DFT results

ordered Mg₀.₄Cd₀.₂Zn₀.₄O (space group I4̄m2) | MACE-MPA-0 (machine-learned potential) | energy of formation -1.95 eV/atom
Al2PAs (space group Pmn21) | MS-B86bl | energy of formation -0.61 eV/atom
AlLiH₂ (space group Cmcm) | PBEsol | energy of formation -0.08 eV/atom
Sc3MoRu2 (space group P4/mmm) | rMS-RPBEl | energy of formation -0.17 eV/atom